Calculated properties

Q: What does r2SCAN meta-GGA give for the (2-1-13) surface of Ni13O14 (space group R-3)?
A: The E_vac − EF is 4.83 eV.

Q: What does HSE06 hybrid DFT give for ordered Hg0.5Zn0.5SnP2 (space group I-42m)?
A: The computed VBM–CBM gap is 0.82 eV.